Simulation summary

| Formula | System | Theory | Remark | Result |
|---|---|---|---|---|
| gas-phase ligand exchange between WHCl4 and AlH3 to form WH2Cl3 and AlH2Cl | - | ωB97X-D3(BJ) | a structure keeps a stray imaginary mode | W-H distance (new bond in the first product) 1.67 Å; W-H Mayer bond order (new bond in the first product) 0.92; Hirshfeld charge on the W in the first product 0.44 e |
| intermediate of the gas-phase protolysis WH2Cp2 + PH3 → WH(PH2)Cp2 + H2 | S = 0, its only reacting bonds being the original W–H and the newly formed W–P | ωB97X-D3(BJ) | - | W-H distance (bond that the reaction breaks) 1.68 Å; W-H Mayer bond order (bond that the reaction breaks) 0.87; H-P distance (bond that the reaction breaks) 2.51 Å; H-P Mayer bond order (bond that the reaction breaks) 0.05; W-P distance (bond that the reaction forms) 2.62 Å; W-P Mayer bond order (bond that the reaction forms) 0.92 |